TiPbBr$_6$, 2D sheet, uniaxially strained by +1.6% along a shortest lattice vector; PBEsol; electron affinity: 5.24 eV
TiCaSrO$_4$ (I4mm); PBE; hole mass (harmonic mean over directions): 1.481 m_e
AlIn$_2$Cu$_3$O$_6$ (C2/m); SevenNet-0 (machine-learned potential) (remark: without LO-TO splitting); top optical phonon: 665 cm-1
NiPdGe (P4/nmm); PBEsol (remark: doubtful: it includes the strain energy of another functional's geometry); energy of formation: -0.49 eV/atom
W$_2$SeO$_9$ (Cmmm); PET-OMAD-S (machine-learned potential); lowest optical phonon at the zone centre (negative if imaginary): -289.5 cm⁻¹
Al$_4$P$_3$N (P$\bar{4}$3m); LDA; shear modulus (Hill average): 57.54 GPa; Young's modulus (Hill average): 146.5 GPa; elastic constant C11: 160.6 GPa; elastic constant C12: 81.39 GPa; elastic constant C44: 73.88 GPa
KAg3Mn4F12 (Amm2); PBE+U; largest spin moment on one atom: 4.660 μB
bismuth antimonide (P6$_3$mc); AM05 (remark: doubtful); density of states within about 0.2 eV of the Fermi level: 0.239 states/eV per atom; mean Fermi velocity: 3.213 10⁵ m/s
SnRuSr$_2$O$_6$ (C2/m), +2% [001] uniaxial strain; SevenNet-l3i5 (machine-learned potential); energy relative to the unstrained cell: 3.073 meV/atom; uniaxial stress, positive in tension: 3.772 GPa
ordered Sn$_{0.1}$Ge$_{0.7}$Si$_{0.2}$ (R3m); r2SCAN; volume: 23.4 Å³/atom
Ag$_2$NaPS$_4$ (I$\bar{4}$2m); SevenNet-l3i5 (machine-learned potential); volume: 23.0 Å³/atom
NbLi$_4$O$_4$ (I4/m); PBE; volume: 10.9 Å³/atom
VSi (Cmmm); PBE; energy of formation: -0.31 eV/atom
HgCd$_3$Mg$_2$Te$_6$ (Cm), under biaxial strain of +1% in the (100) plane; PBE; calculated band gap: 0.75 eV
BTO (Amm2), under biaxial strain of -1.5% in the (010) plane; MACE-MPA-0 (machine-learned potential); energy relative to the unstrained cell: 5.691 meV/atom; mean in-plane stress, positive in tension: -4.695 GPa
ordered Cd$_{0.5}$Hg$_{0.5}$Cl$_2$ (P$\bar{4}$m2); HSE06@PBE; calculated smallest direct gap: 3.195 eV
MoZrN$_2$ (P$\bar{6}$m2), under biaxial strain of +2% in the (0001) plane; PBEsol; volume: 11.2 Å³/atom
GaTaC2 (P63mc); PET-OMat-S (machine-learned potential); bulk modulus: 152 GPa
aluminum tantalate (C2/m); r2SCAN (remark: doubtful: it includes the strain energy of another functional's geometry); energy of formation: -3.24 eV/atom
zirconium ruthenium phosphide (Pnma), +1% [001] uniaxial strain; PET-MAD-S 1.6 (machine-learned potential); volume: 15.4 Å³/atom
ordered Ge$_{0.75}$Si$_{0.25}$ (P3m1); HSE06; calculated band gap: 0.56 eV
wurtzite zinc oxide (P6$_3$mc); GW (G0W0@PBE); calculated band gap: 2.02 eV; vs lab value: band gap 3.2 eV (wurtzite)
AlB3N4 (Imm2), at 0.5 GPa; PBE+D3(BJ) (remark: doubtful); hole mass (harmonic mean over directions): 1.127 m_e
1T-platinum diselenide; PBE+D3(BJ) (remark: doubtful); mean Fermi velocity: 4.735 10⁵ m/s